Simulation summary

AuCuI2 (P3m1)
functional: PBE
CBM effective mass: 0.07 m_0

Mg3CdO4 (Pm-3m, #221), (110) biaxial strain, ε = -1%
functional: WC
total energy per atom referenced to zero strain: 2.078 meV atom⁻¹
avg. in-plane stress (+ = tension): -3.186 GPa

Ga2AlN3 (P3m1, #156), P3m1 ordering, 33% unlike pairs
functional: r2SCAN
volume per atom: 11.1 A^3/atom

Al2AsBi (P-4m2, #115), in the unit cell of Al2AsSb
functional: PBE
C33: 88.85 GPa
C44: 37.95 GPa
Voigt-Reuss-Hill Poisson ratio ν_VRH: 0.292
polycrystalline longitudinal sound velocity: 4.414 km/s
shear sound speed (polycrystalline): 2.392 km/s
θ_D from the mean sound velocity: 265.9 K

Al5P4Sb (I-4)
functional: GFN1-xTB (tight binding)
bulk elastic modulus: 68 GPa

Ti2NbN3 (Immm, #71), (001) biaxial strain, ε = +1.5%
functional: r2SCAN
maximum first-shell Nb–neighbour separation r_max: 2.202 angstrom
relative change in the (001) interplanar spacing: -1.063 %

BaSrRuO4 (I4mm, #107), (001) biaxial strain, ε = +1%
functional: PBE
DOS within ~0.2 eV of E_F: 0.628 states/eV per atom
total energy per atom referenced to zero strain: 2.553 meV atom⁻¹
avg. in-plane stress (+ = tension): 2.513 GPa

BaO (P4/nmm, #129), in the unit cell of PbO
functional: r2SCAN
CBM effective mass: 0.49 m_0
measured: unstrained BaO (phase not stated): electron mass = 0.86 m_e (500 to 700 K, polaron, Hall mobility)